{"formula": "Sc3IrO", "sg": "R-3c", "xc": "r²SCAN+D3(BJ)-ATM", "density of states N(E) averaged over approximately E_F ± 0.2 eV [states/eV per atom]": 0.948}
{"formula": "RhPdGa", "sg": "I4mm", "case": "point defect Rh_Ga^{0}, supercell size: 27 atoms, reference: pure elements", "xc": "PBEsol", "formation enthalpy [eV]": 2.20}